First-principles data

According to a mean-field microkinetic model on rev-vdW-DF2 (worse than guessing on published processes), the Ir(Me-amd)(CO)2/purge/O2/purge/CH3OH/purge sequence for thermal ALD of Ir on Ir(111) (doses: 10 Pa for 2 s then 100 Pa for 10 s then 100 Pa for 10 s, with 5 s purges, Me-amd: N,N'-dimethylacetamidinate) (remark: this model missed its lab check; the model has no sink for the precursor's carbon, so any that stays limits growth; by-products leave only because the model's crowding weakens their binding; self-limited growth) has a net Ir GPC at 300 °C of 13 atoms/nm².
According to a mean-field microkinetic model on RPBE//rev-vdW-DF2 (worse than guessing on published processes), thermal ALD of IrSi on Si-terminated IrSi(011) (axes b < a < c) from Ir(C2H4)2Cp, then SiH2Cl2 (doses: 10 Pa for 2 s then 100 Pa for 10 s, with 5 s purges) (remark: this model missed its lab check; growth from the precursor alone may be false; the model has no sink for the precursor's carbon, so any that stays limits growth; some by-products' volatility is assumed; no growth of IrSi; that may be false, as this functional puts deposition too far uphill; not yet steady) has a net Ir GPC at 300 °C of 0.00 atoms/nm², a net Si GPC at 300 °C of 0.00 atoms/nm², a net Ir GPC at 400 °C of 0.00 atoms/nm² and a net Si GPC at 400 °C of 0.00 atoms/nm².